Y₂RuCo, (110) surface slab, about 7 Å thick, with Pt for the outermost Co by PBEsol => net magnetic moment 0.06 μB/atom